First-principles data

tetragonal CuBa₂O₂Te (P4/mmm), neutral oxygen vacancy defect, cell size N_atoms = 24 by PBE → mean outward shift of the defect site's first shell of neighbours 0.033 Å, largest shift of a host atom 0.215 Å
monoclinic GaAlLi₂O₄ (Pc) by SevenNet-l3i5 (machine-learned potential) → formation energy -2.39 eV per atom
AlZr₂N MAX phase, neutral nitrogen vacancy defect, cell size N_atoms = 32 by PBEsol → density of states within about 0.4 eV of the Fermi level 0.499 states/eV per atom
orthorhombic Ni₂CoSi₆(110) surface (Immm), slab thickness = 9.3 Å by LDA (remark: doubtful: it includes the strain energy of another functional's geometry) → surface energy 1.50 J/m²
hexagonal RuAg(112̄0) surface (P6̄m2), slab thickness = 8.1 Å by r2SCAN (remark: doubtful: it includes the strain energy of another functional's geometry) → surface energy 1.34 J/m²
WSi₂, film with its surfaces parallel to the (110) planes, approximately 9 Å thick, with Nb on the outermost W sites by PBEsol → mean distance to the nearest neighbour 2.578 Å, height between the outermost atoms 6.889 Å, distance from a replaced site to the nearest atom of the rest of the film 2.605 Å
B2CSe, sheet by HSE06@PBE → computed band gap 1.45 eV
thortveitite-type Mg2As2O7 (C2/m), (110) surface, 15.3 Å film by HSE06@PBE (remark: doubtful: the cells may differ in a second way, such as a distortion that only some of them made, so their differences needn't come from the stated change) → computed smallest direct gap 5.485 eV